DFT results

- Bi3Mo2SbO12 (space group P1): perturbation theory (r2SCAN) high-frequency dielectric constant used as input to AMSET 5.7
- rubidium samarium selenide RbSmSe4 (space group P4/nbm): the Bethe-Salpeter equation (on r2SCAN's bands) BSE binding energy of the lowest singlet exciton 0.206 eV, energy of the first non-dark singlet exciton relative to the lowest singlet 11 meV